{"compound": "isolated CH4 molecule on a freestanding monolayer of hexagonal BN with a four-atom nanopore (one nitrogen atom and its three neighbors missing) whose 6 rim atoms are replaced by oxygen", "system": "at the physisorption minimum", "method": "r2SCAN+rVV10", "center-of-mass distance from the midplane of the sheet [Å]": 2.44, "lateral offset d∥ of the centre of mass relative to the defect centre [Å]": 0.02, "atoms-in-molecules (AIM) net charge of the molecule [e]": 0.00, "nearest H–O distance (H in the molecule, O in the sheet) [Å]": 2.88, "longest C-H bond length in the molecule [Å]": 1.091, "maximal single-atom displacement in the host sheet [Å]": 0.03}
{"compound": "CH4/graphene (one molecule, free-standing sheet, one C6 ring missing, 6 rim C replaced by O)", "system": "activated complex for permeation", "method": "r2SCAN+rVV10", "center-of-mass distance from the midplane of the sheet [Å]": 0.00, "lateral offset d∥ of the centre of mass relative to the defect centre [Å]": 0.00, "atoms-in-molecules (AIM) net charge of the molecule [e]": 0.01, "nearest H–O distance (H in the molecule, O in the sheet) [Å]": 2.10, "longest C-H bond length in the molecule [Å]": 1.079, "enlargement of the opening, measured as the mean in-plane movement of the guest's nearest neighbours away from it [Å]": 0.03}
{"compound": "single CH4 molecule on a pristine freestanding hexagonal SiO2 bilayer", "system": "at the physisorption minimum", "method": "r2SCAN+rVV10", "center-of-mass distance from the midplane of the sheet [Å]": 4.55, "atoms-in-molecules (AIM) net charge of the molecule [e]": 0.01, "nearest H–O distance (H in the molecule, O in the sheet) [Å]": 2.92, "longest C-H bond length in the molecule [Å]": 1.090, "maximal single-atom displacement in the host sheet [Å]": 0.02, "total spin moment Ms [μB]": 0.00}